Calculated properties

With DD-PBE0 on HSE06 geometries, we obtain for the $\mathrm{Fe_{Ga}}$-$\mathrm{In_{Ga}}$ associate in gallium mononitride (charge +1, spin 2, about Cs symmetry, nucleus: Ga with 4 N at 1.93 to 1.99 Å, 3.16 Å from the atom with the most spin, mean of 2 alike) (remark: the isotropic part lacks core polarization) a ⁶⁹Ga isotropic hyperfine coupling of 13.8 MHz and an axial hyperfine coupling constant b of ⁶⁹Ga (with A∥ = a + 2b) of 0.95 MHz.